Computed values

According to r2SCAN, La4CoSn8 (Pmm2) has a largest site-resolved magnetic moment of 1.35 μ_B, a magnetization of 0.00 T and an absolute value of the spin polarization at E_F of 0.00 %.

At the r2SCAN level, L12 Pt3Ag (Pm-3m) shows a net spin moment of 0.00 μB/atom.